Within r2SCAN+rVV10 with HSE06 band edges, NiAl(110) on Al2O3(11−20) (corundum structure) is found to have an electron barrier of 3.33 eV. YP(100) [Fm-3m] on top of BaSnO3(100) [Pm-3m], lattice match 2 was studied in r2SCAN+rVV10 with HSE06 band edges (remark: this method failed a lab check: a barrier's change between two metals on one substrate), where its electron barrier equals -0.141 eV and its hole barrier equals 2.73 eV. Within r2SCAN+rVV10 with HSE06 band edges, TiN(100) [Fm-3m] on top of HfSiO4(110) [I4_1/amd] (remark: this method failed a lab check: a barrier's change between two metals on one substrate) is found to have an electron barrier of 1.75 eV and a hole barrier of 5.54 eV. Within r2SCAN with HSE06 band edges, ErAs on GaAs(001) (remark: this method failed a lab check: a barrier's change between two contacts on one III–V crystal; this method failed a lab check: a barrier's change between two nitrides or other such compounds on Si or Ge; 4f levels left out) is found to have an electron barrier of 1.05 eV and a hole barrier of 0.176 eV. Experimentally, ErAs on GaAs has a Schottky barrier for electrons of 0.84 eV (n-type). P63/mmc Ti2GaN(0001) on 4H SiC(0001)B, fit 3 was studied in r2SCAN+rVV10 with HSE06 band edges (remark: this method failed a lab check: a barrier's change between two metals on one substrate), where its electron barrier equals 0.660 eV and its hole barrier equals 2.48 eV. InTe(100) [Fm-3m] on top of KCl(100) [Fm-3m], lattice match 2 was studied in r2SCAN+rVV10 with HSE06 band edges (remark: this method failed a lab check: a barrier's change between two metals on one substrate), where its electron barrier equals 3.27 eV and its hole barrier equals 3.33 eV. Within r2SCAN with hybrid band edges, Si0.7Ge0.3O2 in contact with GaN (remark: a learned potential made the glass; this method failed a lab check: barrier for electrons) is found to have an electron barrier of 2.22 eV. 1L ZrSe2 supported on ZrN(100) was studied in r2SCAN+rVV10 with HSE06 band edges (remark: this method failed a lab check: a barrier's change between two contacts, against spectra), where its electron barrier equals 0.185 eV and its hole barrier equals 0.857 eV.